DFT results

Within r2SCAN molecular dynamics, the recoil ejection of Hf from the surface of amorphous HfO2 with 6.7 OH per 100 Å², then with 3.3 OH per 100 Å² replaced by Cl (kick along the outward normal to the Hf atom, which has 5 Hf-O and 2 Hf-Cl bonds to the surface and lies 3.39 Å below the highest atom, 1.19 nm² cell at 0 K, one trajectory after a recoil of 15.57 eV, the departing fragment being the kicked atoms with any ligands that hung on them, less any that have broken away) (remark: may be off, as the trajectory didn't conserve energy well; a learned potential made the glass) is found to have a departing fragment's kinetic energy normal to the surface at 166.49 fs of 1.30 eV, a departing fragment's kinetic energy normal to the surface at 210.94 fs of 1.24 eV, a departing fragment's kinetic energy normal to the surface at 257.84 fs of 1.34 eV, a departing fragment's kinetic energy normal to the surface at 309.67 fs of 0.56 eV, a departing fragment's kinetic energy normal to the surface at 404.06 fs of 0.28 eV and a departing fragment's kinetic energy normal to the surface at 458.55 fs of 1.42 eV.